Within r2SCAN meta-GGA, Sr<sub>2</sub>Rh<sub>2</sub>Sn<sub>3</sub> (C2/m) is found to have a mean interband ε″ (800–2500 nm) of 22.
Within r2SCAN meta-GGA, NiPd<sub>6</sub>Cu (P4/mmm) is found to have an interband part of Im ε(ω) at a photon energy of 0.5 eV of 111, an interband part of Im ε(ω) at a photon energy of 0.75 eV of 63, an interband part of Im ε(ω) at a photon energy of 1 eV of 43, an interband part of Im ε(ω) at a photon energy of 1.25 eV of 32, an interband part of Im ε(ω) at a photon energy of 1.5 eV of 28 and an interband part of Im ε(ω) at a photon energy of 2 eV of 18.
CsKGeSeS<sub>2</sub> (C2/m) was studied in r2SCAN+rVV10, where its per-atom electron population of the occupied Cs(5p) states equals 6.0, its mean energy of the filled cesium 5p states measured from the valence band edge equals -7.58 eV, its per-atom electron population of the occupied K(3p) states equals 6.0, its mean energy of the filled potassium 3p states measured from the valence band edge equals -13.00 eV, its per-atom electron population of the occupied Ge(4s) states equals 1.2 and its mean energy of the filled germanium 4s states measured from the valence band edge equals -9.53 eV.
Within r2SCAN+rVV10, Cu(CO)(HSO4) (P21/c) is found to have an average Bader charge of Cu of 0.89 e, an average Bader charge of H of 0.67 e, an average Bader charge of C of 1.07 e, an average Bader charge of S of 4.06 e and an average Bader charge of O of -1.34 e.
Within r2SCAN meta-GGA, LaIr<sub>2</sub>Ge (I4<sub>1</sub>/amd) is found to have a DOS(E<sub>F</sub>) (with SOC) of 0.33 per eV per atom.
Rh2SnSi (Pmmn) was studied in r2SCAN meta-GGA, where its interband part of Im ε(ω) at a photon energy of 3 eV equals 11 and its interband part of Im ε(ω) at a photon energy of 5 eV equals 11.
Within r2SCAN+U+rVV10, C<sub>4</sub>H<sub>8</sub>K<sub>2</sub>N<sub>4</sub>NiO<sub>10</sub> (P2<sub>1</sub>/c) is found to have a size of the Ni NMR quadrupolar coupling C<sub>Q</sub> of 88.7 MHz and a highest ν<sub>NQR</sub>(Ni) of 44.4 MHz.
Within r2SCAN meta-GGA, Mn<sub>2</sub>NiPd<sub>8</sub> (C2/m) is found to have a shortest Mn–Pd distance of 2.66 Å and a shortest Ni–Pd distance of 2.67 Å.
C<sub>11</sub>H<sub>14</sub>N<sub>2</sub>OS (P-1) was studied in r2SCAN+rVV10, where its per-atom electron population of the occupied C(2p) states equals 2.8, its mean energy of the filled carbon 2p states measured from the valence band edge equals -4.78 eV, its per-atom electron population of the occupied H(1s) states equals 0.7, its mean energy of the filled hydrogen 1s states measured from the valence band edge equals -5.48 eV, its per-atom electron population of the occupied O(2p) states equals 4.6 and its mean energy of the filled oxygen 2p states measured from the valence band edge equals -3.73 eV.
Within r2SCAN meta-GGA, Pr<sub>3</sub>InO (Pm-3m) is found to have an E<sub>f</sub> of -1.5 eV/atom.
Within r2SCAN+U, NiSnTeO<sub>6</sub> (P-31c) is found to have a shear modulus of 106 GPa, a Young's modulus (Y) of 269 GPa, a Poisson's ratio of 0.27, a crystal density of 6.72 g/cm³, an incompressibility K of 195 GPa and an elastic anisotropy (universal index) of 0.22.
NiAu<sub>2</sub>Zn<sub>2</sub> (C2/m) was studied in r2SCAN meta-GGA, where its color coordinate L* equals 82, its CIELAB red-green coordinate a* equals 0.00, its CIELAB b* equals 2 and its chroma in the CIE L*a*b* colour space equals 2.
Within r2SCAN+rVV10, copper(II) triflate (P-1) is found to have a C<sub>11</sub> of 61.3 GPa, a C<sub>12</sub> of 5.4 GPa, a C<sub>13</sub> of 8.9 GPa, a C<sub>22</sub> of 35.1 GPa, a C<sub>23</sub> of 10.9 GPa and a C<sub>33</sub> of 44.6 GPa.
Within r2SCAN+rVV10, MgGa<sub>2</sub>Te<sub>4</sub> (R-3m) is found to have an E_above_hull of 27 meV per atom, an E<sub>coh</sub> of 3.10 eV/atom, a crystal density of 5.21 g/cm³ and a ΔH<sub>f</sub> (incl. SOC) of -0.539 eV/atom.
Within r2SCAN+rVV10, BaLa<sub>5</sub>P<sub>6</sub> (C2/m) is found to have a color coordinate L* of 59, a CIELAB red-green coordinate a* of 0.00, a CIELAB b* of 1 and a chroma in the CIE L*a*b* colour space of 1.
Within r2SCAN shifted to the HSE06 gap, barium orthosilicate (P2<sub>1</sub>/m) is found to have a refractive index n<sub>b</sub> at 589 nm of 1.75, an index of refraction at 589 nm for light polarized 52° from the c-axis of 1.75 and a refractive index n at 37° from [100] (λ = 589 nm) of 1.77. When Ba2SiO4 (Pnma) is measured, the refractive index is 1.81 (at 589 nm, least principal value).
Within r2SCAN+rVV10, Na2SbBr5 (C2) is found to have a mean atomic volume of 31 Å³ per atom.
Sr<sub>2</sub>In<sub>12</sub>Ga (P4/nbm) was studied in r2SCAN meta-GGA, where its Sr 4d projected DOS at the Fermi level (states/eV per Sr atom) equals 0.20, its In 5s projected DOS at the Fermi level (states/eV per In atom) equals 0.052, its In 5p projected DOS at the Fermi level (states/eV per In atom) equals 0.18, its Ga 4s projected DOS at the Fermi level (states/eV per Ga atom) equals 0.072 and its Ga 4p projected DOS at the Fermi level (states/eV per Ga atom) equals 0.24.
Within r2SCAN+U, Rb<sub>2</sub>NaMn<sub>3</sub>F<sub>12</sub> (P-1) is found to have an E<sub>f</sub> of -3.0 eV/atom.
Mg<sub>2</sub>MnPd<sub>9</sub> (P4/mmm) was studied in r2SCAN meta-GGA, where its avg. Bader vol. (Mg) equals 5.3 Å³, its avg. Bader vol. (Mn) equals 10.8 Å³ and its avg. Bader vol. (Pd) equals 17.7 Å³.
ordered AgGa<sub>2.5</sub>Al<sub>2.5</sub> (C2/m) was studied in r2SCAN meta-GGA, where its ρλ along the worst axis equals 15.3 ×10⁻¹⁶ Ω m².
RbPaSe<sub>2</sub> (R-3m) was studied in r2SCAN+rVV10, where its E<sub>f</sub> equals -1.5 eV/atom.
Within r2SCAN meta-GGA, HfVRh4Zn2 (P4/mmm) is found to have an absolute local spin moment on V including SOC of 0.53 μB and a total spin moment M<sub>spin</sub> with spin–orbit coupling (SOC) of 0.76 μB per formula unit.
Within r2SCAN meta-GGA, BaLaAlO<sub>4</sub> (P2<sub>1</sub>2<sub>1</sub>2<sub>1</sub>) is found to have an electron effective mass along [001] of 2.3 m0, a m<sub>e</sub>*[010] of 2.5 m0 and an electron m* (∥ a) of 4.7 m0.